First-principles data

| Crystal | Space group | Case | Functional | Result |
|---|---|---|---|---|
| CrAsS4 | C2/m | started as C2/m (form 2) | r²SCAN+rVV10 | V/N 19.0 A^3/atom |
| Mn3NbZn8 | P3m1 | - | r2SCAN meta-GGA | magnetic moment per atom 0.79 μB/atom |